orthorhombic MoO3(100)/tetragonal AlGaAs2(100) [zincblende (110)] interface / r2SCAN+rVV10 / ideal work of separation: 0.82 J/m2 / closest atomic contact across the interface: 1.79 Å / dipole potential step across the interface: 1.17 eV
Ag(111) on a MgF2(101) substrate / r2SCAN+rVV10 (remark: this method failed a lab check: a work of adhesion's change between two substrates) / ideal work of separation: 0.44 J/m2 / effective work of adhesion min(W_sep, 2γ_metal): 0.44 J/m2 / Young–Dupré contact angle: 130 degrees
CsCl-type HoRh(110)/orthorhombic perovskite BaTiO3(010) interface / r2SCAN+rVV10 (remark: this method failed a lab check: work of separation) / ideal work of separation: 1.88 J/m2
Ni(111) on a B-ended HfB2(0001) substrate / r2SCAN+rVV10 (remark: this method failed its lab check) / ideal work of separation: 5.09 J/m2 / effective work of adhesion min(W_sep, 2γ_metal): 4.94 J/m2 / Young–Dupré contact angle: 0 degrees